According to r²SCANh, La2PdPtBi2 (I-42d) has a mean atomic volume of 28 Å³/atom. At the DFT-r2SCAN level, Pd4Pt3Cu4 (Immm) shows a mean atomic volume of 14 Å³/atom.